Calculated properties

Calculations on an O atom (bonded to 2 In and 1 Ga; to 3 In and 1 Ga without the defect; 3.29 Å from the defect) at an O vacancy holding two H (charge +2; as one H on metal and a hydroxyl; the missing O was bonded to 2 In and 1 Ga; nearest metals Ga at 1.7 Å, In at 2.0 Å, In at 2.4 Å, Ga at 3.3 Å and Zn at 3.8 Å) in amorphous InGaZnO4 of low density (4.75 g/cm³) with r2SCAN (remark: such values missed their lab check; a learned potential made the glass) yield a ¹⁷O quadrupolar coupling constant C_Q of -3.96 MHz and a η (EFG) of 0.86.